TaSSe in R3m, no. 160 / PBE+D3(BJ) / mean atomic volume 19.9 Å³ per atom